DFT results

Within optB88-vdW//r²SCAN+rVV10, the reaction [C6H5O3P]H* + MoO2Cl2 → [C6H5O3P]MoO2Cl* + HCl at a full inhibitor layer of phenylphosphonic acid (bound by PhPO3H2 + OH* → PC6H6O3* + H2O; 3.4 per nm²), less one molecule per cell, on non-crystalline SiO₂ with 4.1 surface OH groups per square nanometer (1.45 nm² supercell) (remark: not checked against measurements; a chelated product may be lower; one patch of a glass that a learned potential made; the slab has a lower form) is found to have a ΔE, separated reactants → adsorbed products of -0.69 eV and a ΔE, separated reactants → separated products of -0.28 eV.
The reaction [C4H9S]* + Ru(tmm)(CO)3 → [C4H9S]Ru(tmm)(CO)2* + CO (Ru(tmm)(CO)3 = tricarbonyl(trimethylenemethane)ruthenium) at a full inhibitor layer of butanethiol (bound by BuSH + F* → C4H9S* + HF; 4.2 per nm²), less one molecule per cell, on amorphous HfO2 with 6.7 F per nm² (1.19 nm² cell) was studied in r²SCAN+rVV10 (remark: not checked against measurements; one patch of a glass that a learned potential made; the slab has a lower form), where its ΔE, separated reactants → adsorbed products equals 0.70 eV.
The reaction SiH(NMe2)3 → Si(NMe2)3* + H* (SiH(NMe2)3 = tris(dimethylamino)silane) at a full inhibitor layer of butanethiol (bound by BuSH → C4H9S* + ½ H2; 5.7 per nm²), less one molecule per cell, on clean Ru(0001) surface (1.57 nm² supercell) was studied in rev-vdW-DF2//r²SCAN+rVV10 (remark: not checked against measurements), where its ΔE, separated reactants → adsorbed products equals 1.73 eV.
Within optB88-vdW//r²SCAN+rVV10, the reaction Ru(EtCp)(NC4H4) → C11H12NRu* + H* (by C-H scission; Ru(EtCp)(NC4H4) = (ethylcyclopentadienyl)(pyrrolyl)ruthenium) at a full inhibitor layer of aniline (bound by aniline → C6H6N* + ½ H2; 5.4 per nm²), less one molecule per cell, on clean Cu(111) surface (1.48 nm² supercell) (remark: not checked against measurements) is found to have a ΔE, separated reactants → adsorbed products of 1.13 eV.
The reaction F* + MoOCl4 → Cl* + MoOFCl3 on TiN(111) fully covered by F atoms sitting where the next N layer would be (0.93 nm² supercell) was studied in rev-vdW-DF2//r²SCAN+rVV10 (remark: not checked against measurements; a structure isn't fully relaxed; the product isn't quite the equation's), where its reaction energy including product desorption, relative to the separated reactants, with the surface annealed equals -0.20 eV.
The reaction Ru(EtCp)2 → C14H17Ru* + H* (by C-H scission; Ru(EtCp)2 = bis(ethylcyclopentadienyl)ruthenium) at a full inhibitor layer of (dimethylamino)trimethylsilane (bound by SiMe3(NMe2) → SiC4H12N* + CH3*; 1.1 per nm²) on bare W-terminated WC(0001) (0.88 nm² supercell) was studied in optB88-vdW//r²SCAN+rVV10 (remark: not checked against measurements), where its ΔE, separated reactants → adsorbed products equals -1.28 eV.
The reaction Cl* + Si3H8 → H* + SiH(SiH3)2Cl on Cl-terminated Si(100)-(2×1), one Cl per surface dimer atom (1.18 nm² supercell) was studied in ωB97M-V//r²SCAN+rVV10 (remark: not checked against measurements), where its ΔE, separated reactants → adsorbed products equals -0.48 eV, its ΔE, separated reactants → separated products equals 0.02 eV and its E_des of the gaseous product equals 0.50 eV.
The reaction WCl5 → WCl4* + Cl* at a full inhibitor layer of butanethiol (bound by BuSH → C4H9S* + ½ H2; 6.1 per nm²) on bare W(110) (1.48 nm² cell) was studied in rev-vdW-DF2//r²SCAN+rVV10 (remark: not checked against measurements; the inhibitors move aside, over an unknown barrier), where its ΔE, separated reactants → adsorbed products equals 0.77 eV.